{"formula": "CoWCl5", "sg": "C2/m", "xc": "r²SCAN+U", "largest local moment [Bohr magnetons]": 2.65, "spontaneous magnetization [T]": 0.00, "ferromagnetic stabilization energy relative to the lowest competing magnetic order [meV per magnetic atom]": -15}
{"formula": "CrCl2", "sg": "I4_1/amd", "xc": "r²SCAN+U", "largest local moment [Bohr magnetons]": 3.45, "spontaneous magnetization [T]": 0.00, "ferromagnetic stabilization energy relative to the lowest competing magnetic order [meV per magnetic atom]": -12, "experimental value": "CrCl2 (distorted rutile, Pnnm): ordered moment = 3.86 μB (for Cr)"}